Calculated properties

Rb2PdH6 [Fm-3m] (P = 3 GPa) was studied in PBEsol+D3(BJ), where its calculated minimum direct band gap equals 3.046 eV.

Pb3SnSe4 [R-3m] ((0001) biaxial strain, ε = -2%) was studied in mBJ, where its calculated minimum direct band gap equals 0.538 eV.

LaY3Pd4O10 [Pm] ((001) biaxial strain, ε = -1.2%) was studied in PBE0, where its calculated minimum direct band gap equals 3.878 eV.

ordered AlP0.75As0.25 [P-4m2] ((001) biaxial strain, ε = +2%) was studied in GGA-PBEsol, where its calculated minimum direct band gap equals 1.192 eV.

Within evGW@r²SCAN, half-Heusler ZrPdSn ((111) biaxial strain, ε = +1%) is found to have a calculated minimum direct band gap of 1.665 eV.

Within GGA-PBEsol, ordered Ga0.375Al0.625As [R3m] (at the lattice parameters of Ga3Al5P8) is found to have a calculated minimum direct band gap of 1.571 eV.

Within HSE, Lu2C3N6 [C2/m] (at the lattice parameters of Y2C3N6) is found to have a calculated minimum direct band gap of 3.877 eV.

Within mBJ, In2BiSbS6 [Pmn2_1] ((100) biaxial strain, ε = -0.75%) is found to have a calculated minimum direct band gap of 2.274 eV.

Experiment gives In0.5Al0.5P (alloy, F-43m) a smallest direct gap of 2.61 eV (film, 6e+17 carriers per cm³, p-type cladding layer in laser structure, photoreflectance). Within DD-r²SCANH, ordered In0.5Al0.5P [P3m1] (P = 1 GPa) is found to have a calculated minimum direct band gap of 2.667 eV.

Within sX-LDA, PbTe2 [Pa-3] is found to have a calculated minimum direct band gap of 0.633 eV.

Within GGA-PBEsol, InGaBAs3 [Cm] is found to have a calculated minimum direct band gap of 0.246 eV.

Within HSE, CuAuZnSnSe4 [I-4] is found to have a calculated minimum direct band gap of 0.446 eV and a directional harmonic mean hole mass ⟨1/mh*⟩⁻¹ of 0.180 m_0.

Cs2CaS2 [Ibam] was studied in LMBJ, where its calculated minimum direct band gap equals 4.345 eV.

B3As2Sb [I-4m2] was studied in HSE, where its calculated minimum direct band gap equals 1.559 eV.

Within HSE, cubic perovskite RbCaBr3 is found to have a calculated minimum direct band gap of 5.537 eV.

Within MS2, Al3BP3As [Pmm2] (+1% biaxial strain parallel to (001), zero out-of-plane strain) is found to have a calculated minimum direct band gap of 1.249 eV.

Within r²SCANh, SnSi2 [I41/amd] (-1.5% biaxial strain in the (001) plane) (remark: doubtful) is found to have a calculated minimum direct band gap of 0.748 eV.

TiSnS2Te2 [C2] (at the lattice parameters of WSnS2Te2) was studied in HSE, where its calculated minimum direct band gap equals 1.053 eV.

AlB2P2As [I-4m2] (+3% biaxial strain parallel to (100), zero out-of-plane strain) was studied in HSE, where its calculated minimum direct band gap equals 1.457 eV.

TeS2 [R-3m] (+3.6% [11-20] uniaxial strain) was studied in MS2 (remark: doubtful: the gap is so narrow that the bands may be crossed or inverted), where its calculated minimum direct band gap equals 0.641 eV.

Experiment gives In0.25Ga0.75As (alloy, F-43m) a band gap of 1.18 eV (film, strained on GaAs, optical measurement). Within r²SCAN+D4, ordered In0.25Ga0.75As [Pmm2] ((010) biaxial strain, ε = -0.5%) is found to have a calculated minimum direct band gap of 0.671 eV.

Mg2SnSiN4 [I-42m] was studied in GGA-PBEsol, where its calculated minimum direct band gap equals 1.834 eV.

CsRbAgSb [Ama2] ((001) biaxial strain, ε = +3%) was studied in HSE, where its calculated minimum direct band gap equals 1.621 eV.

Within GGA-PBEsol, Ag2ZnSiO4 [I-4] is found to have a calculated minimum direct band gap of 0.642 eV.